Computed values

CaCoRhB2 (space group I-4m2, No. 119); r2SCAN; average QTAIM atomic volume of Ca: 13.2 Å^3; average QTAIM atomic volume of Co: 12.6 Å^3; average QTAIM atomic volume of Rh: 17.5 Å^3; average QTAIM atomic volume of B: 12.2 Å^3
Ta4FeAl (space group P4/mcc, No. 124); r2SCAN; average QTAIM atomic volume of Ta: 17.4 Å^3; average QTAIM atomic volume of Fe: 14.6 Å^3; average QTAIM atomic volume of Al: 13.9 Å^3